Calculated properties

HSE predicts that InSnAsSe (space group R3m) has a calculated bandgap of 1.11 eV.
HSE predicts that KCs2Sb (space group No. 216) has a calculated bandgap of 1.58 eV.
HSE predicts that RuFe3S8 (space group No. 148) has a calculated bandgap of 1.99 eV.
r²SCAN predicts that SnSiO4 (space group P21) has a calculated bandgap of 2.49 eV.
r2SCAN+rVV10 gives Ga2In2AuAg3Te8 (space group No. 81) a calculated bandgap of 0.42 eV.
GW (G0W0@r2SCAN) predicts that K2BC3F (space group No. 25) has a calculated bandgap of 1.42 eV.
HSE gives Al3InS6 (space group No. 141) a calculated bandgap of 2.63 eV.
r²SCAN predicts that Al2FeSi2 (space group No. 12) has a calculated bandgap of 0.00 eV.
HSE gives HfGeS4 (space group No. 12) a calculated bandgap of 2.14 eV.
an optimally tuned hybrid with spin-orbit coupling predicts that 3R-tungsten diselenide has a calculated bandgap of 1.23 eV. Experiment gives WSe2 (2H) a band gap of 1.2 eV (indirect, bulk).
HSE predicts that strontium peroxide (SrO2) (space group No. 152) has a calculated bandgap of 5.15 eV.
HSE predicts that CuIn7Se10 (space group P1) has a calculated bandgap of 1.40 eV.